N on O's site in amorphous InGaZnO4, at an O site originally bonded to Ga at 1.82 Å, In at 2.10 Å, In at 2.11 Å; r²SCAN (remark: a learned potential made the glass; not checked against measurements, and a related check on crystals missed; one site in one model; in a larger cell the conduction band may take its electrons); reaction energy of filling the O vacancy (negative if favourable) (from ½N2, charge 0 when empty and -1 when filled, Fermi level at the conduction band minimum): 0.90 eV; reaction energy of filling the O vacancy (negative if favourable) (from ½N2, charge +2 when empty and -1 when filled, Fermi level at the conduction band minimum): 1.16 eV